DFT results

α-Al2O3 (R-3c), Hf on Al's site next to interstitial H, charge +1, spin 1/2, about C1 symmetry, nucleus: Al with 6 O at 1.84 to 2.01 Å, 3.49 Å from the atom with the most spin / PBEsol on HSE06 geometries (remark: this charge is never the stable one; the isotropic part lacks core polarization) / isotropic ²⁷Al hyperfine coupling a: 7.76 MHz / axial ²⁷Al hyperfine coupling b (A∥ = a + 2b): 1.09 MHz
wurtzite AlN (P63mc), B on Al's site next to Li on Al's site, charge 0, spin 1, about C1 symmetry, nucleus: Al with 4 N at 1.87 to 1.91 Å, 3.03 Å from the atom with the most spin / HSE06 (remark: the isotropic part lacks core polarization) / isotropic ²⁷Al hyperfine coupling a: -14.1 MHz / axial ²⁷Al hyperfine coupling b (A∥ = a + 2b): 0.56 MHz